Simulation summary

bare TiO₂-terminated tetragonal SrTiO₃(001) after adsorption of 14.9 HCl per nm², removal of one surface atom as SrCl2(g), 1.21 nm² surface cell | HSE06//r2SCAN+rVV10 (remark: not checked against measurements; a rebuilt layer, which a real surface needn't reach; an upper bound) | ΔE_removal at the most favorable site found, with any ligands drawn from the surface: 3.10 eV
GaAs(110) + 17.7 O/nm² (adsorbed on the bare surface), removal of one surface atom as Ga(g), 1.35 nm² surface cell | r2SCAN+rVV10 (remark: not checked against measurements; a rebuilt layer, which a real surface needn't reach; an upper bound) | ΔE_removal at the most favorable site found, with any ligands drawn from the surface: 6.13 eV
aluminum (100) surface, bare before adsorption, with 9.4 × 10¹⁴ I atoms/cm² adsorbed, removal of one surface atom as AlI(g), 1.27 nm² surface cell | RPBE//r2SCAN+rVV10 (remark: not checked against measurements; a rebuilt layer, which a real surface needn't reach; an upper bound) | ΔE_removal at the most favorable site found, with any ligands drawn from the surface: 1.33 eV
silver (111) surface, bare before adsorption, with 6.9 × 10¹⁴ O atoms/cm² adsorbed, removal of one surface atom as Ag(g), 0.86 nm² surface cell | RPBE//r2SCAN+rVV10 (remark: not checked against measurements; a rebuilt layer, which a real surface needn't reach; an upper bound) | ΔE_removal at the most favorable site found, with any ligands drawn from the surface: 1.96 eV
gold (111) surface, bare before adsorption, with 27.5 × 10¹⁴ F atoms/cm² adsorbed, removal of one surface atom as AuF3(g), 0.87 nm² surface cell | rev-vdW-DF2//r2SCAN+rVV10 (remark: not checked against measurements; a rebuilt layer, which a real surface needn't reach; an upper bound) | ΔE_removal at the most favorable site found, with any ligands drawn from the surface: 2.40 eV
rhodium (100) surface, bare before adsorption, with 27.9 × 10¹⁴ F atoms/cm² adsorbed, removal of one surface atom as Rh(g), 1.15 nm² surface cell | rev-vdW-DF2//r2SCAN+rVV10 (remark: not checked against measurements; a rebuilt layer, which a real surface needn't reach; an upper bound; its electronic state is in doubt; r2SCAN+rVV10's magnetism here may be an artefact) | ΔE_removal at the most favorable site found, with any ligands drawn from the surface: 5.93 eV
21.7 O per nm² adsorbed on fully H-capped Ge(111) (one H on every topmost Ge), removal of one surface atom as Ge(g), 1.25 nm² surface cell | HSE06//r2SCAN+rVV10 (remark: not checked against measurements; a rebuilt layer, which a real surface needn't reach; an upper bound) | ΔE_removal at the most favorable site found, with any ligands drawn from the surface: 5.21 eV
initially bare cubic TaN(100), after adsorbing 7.8 O per nm², removal of one surface atom as TaO2(g), 0.77 nm² cell | r2SCAN+rVV10 (remark: not checked against measurements; a rebuilt layer, which a real surface needn't reach; an upper bound; r2SCAN+rVV10's magnetism here may be an artefact; the starting surface has a lower form) | ΔE_removal at the most favorable site found, with any ligands drawn from the surface: 8.77 eV
HF/SiO₂(0001) (α-quartz, 4.9 molecules nm⁻² adsorbed on the clean siloxane-bridged surface), removal of one surface atom as SiF4(g), 1.44 nm² surface cell | HSE06//r2SCAN+rVV10 (remark: not checked against measurements; a rebuilt layer, which a real surface needn't reach; an upper bound) | ΔE_removal at the most favorable site found, with any ligands drawn from the surface: 6.21 eV
iridium (100) surface, bare before adsorption, with 10.2 × 10¹⁴ Cl atoms/cm² adsorbed, removal of one surface atom as IrCl3(g), 1.18 nm² surface cell | RPBE//r2SCAN+rVV10 (remark: not checked against measurements; an upper bound) | ΔE_removal at the most favorable site found, with any ligands drawn from the surface: 1.67 eV
rearranged form of fluorinated α-Al2O3(1-102), with terminal F and bridging F, after replacing 1.6 O per nm² by 2 F each, removal of one surface atom as AlF3(g), 1.22 nm² surface cell | RPBE//r2SCAN+rVV10 (remark: not checked against measurements; a rebuilt layer, which a real surface needn't reach; an upper bound) | ΔE_removal at the most favorable site found, with any ligands drawn from the surface: 2.11 eV
initially bare Si₀.₅Ge₀.₅(100)-p(2×2) with buckled dimers after adsorption of 9.8 Br per nm², removal of one surface atom as GeBr(g), 1.23 nm² surface cell | HSE06//r2SCAN+rVV10 (remark: not checked against measurements; a rebuilt layer, which a real surface needn't reach; an upper bound; one random arrangement of the alloy) | ΔE_removal at the most favorable site found, with any ligands drawn from the surface: 4.08 eV
NiAl(110) + 8.7 O/nm² (adsorbed on the bare surface), removal of one surface atom as NiO(g), 0.92 nm² surface cell | r2SCAN+rVV10 (remark: not checked against measurements; a rebuilt layer, which a real surface needn't reach; an upper bound) | ΔE_removal at the most favorable site found, with any ligands drawn from the surface: 9.24 eV
monolayer-H-terminated 4H-SiC(0001̄), one H per surface C atom, after adsorbing 1.0 O per nm², removal of one surface atom as Si(g), 0.98 nm² surface cell | HSE06//r2SCAN+rVV10 (remark: not checked against measurements; a rebuilt layer, which a real surface needn't reach; an upper bound; on the hexagonally stacked one of this polytype's two terraces) | ΔE_removal at the most favorable site found, with any ligands drawn from the surface: 8.78 eV
(111) surface of cubic bixbyite Y₂O₃, initially clean, after substitution of 2 Br for each of 4.6 O atoms per nm², removal of one surface atom as YBr3(g), 1.94 nm² surface cell | rev-vdW-DF2//r2SCAN+rVV10 (remark: not checked against measurements; a rebuilt layer, which a real surface needn't reach; an upper bound) | ΔE_removal at the most favorable site found, with any ligands drawn from the surface: 2.39 eV
initially clean Cu₂O(111) with 14.5 adsorbed HCl molecules per nm², removal of one surface atom as H2O(g), 1.24 nm² surface cell | HSE06//r2SCAN+rVV10 (remark: not checked against measurements; a rebuilt layer, which a real surface needn't reach; an upper bound) | ΔE_removal at the most favorable site found, with any ligands drawn from the surface: 0.74 eV